Computed values

Crystal; Space group; Case; Method; Result
Ta₂FeZn; P4/mmm, tetragonal; -; M06-SX; calculated band gap 0.00 eV
PtCu2Al3; P4/mmm; -; optB88-vdW; density of states within about 0.2 eV of the Fermi level 0.245 states/eV per atom
AlTiPt₆; P4/mmm, tetragonal; -; PBEsol; volume 14.7 Å³/atom
CoSc2O; R-3m; -; LDA; "density of states within about 0.2 eV of the Fermi level 0.690 states/eV per atom; mean Fermi velocity 3.087 10⁵ m/s"
K₂SrCd₂Te₄; C2/m, monoclinic; under biaxial strain of -0.8% in the (010) plane; PBEsol; mean electron effective mass 0.18 m_e
Ag4Co; Ibam; +1.5% uniaxial strain along [100]; r2SCAN; net magnetic moment 0.38 μB/atom
germanium tetrafluoride; I-43m, cubic; at a pressure of 2 GPa; mBJ; "onset of strong absorption (10 per μm) 9.867 eV; reflectance at 589 nm 1.548 %; refractive index at 589 nm 1.284; extinction coefficient at 589 nm 0.000; refractive index at 193 nm 1.328; extinction coefficient at 193 nm 0.000"
V₂MoS₄Se₂; P3m1, trigonal; -; r2SCAN+rVV10; "density of states within about 0.2 eV of the Fermi level 0.203 states/eV per atom; spin polarisation near the Fermi level -43.20 %; largest spin moment on one atom 1.041 μB"